r²SCAN+rVV10 predicts that a film of Dy(101̄0) [P6₃/mmc] on LiF(100) [Fm3̄m] (remark: this method failed a lab check: work of separation) has a work of separation of 0.494 J/m².